Calculated properties

Formula & Symmetry & System & Method & Result \\
\hline
Sc$_{3}$BiSbTe & P2/c & 2:2 superlattice & HSE06 & calculated band gap E$_{g}$ 0.00 eV \\
YNi$_{2}$B$_{2}$C & I4/mmm & - & r²SCAN & cell volume per atom 10.7 Å^3/atom \\
BeCu2SiSe2S2 & Pm & 2 + 2 superlattice & r²SCAN & formation energy from the elements -0.54 eV per atom \\
HfZr$_{3}$Ti$_{3}$In & P$\bar{6}$m2 & 1:1 superlattice & WC & average DOS within approximately ±0.4 eV of the Fermi level 1.207 states/eV per atom \\